First-principles data

Formula, System, Method, Remark, Electron barrier from the Fermi level to the oxide's CBM [eV]
symmetric Pt(111)/a-Al2O3/Pt(111) capacitor structure, at interface 1, hybrid DFT (HSE06), one small model of the interface; run without spin; this method failed its lab check, 3.08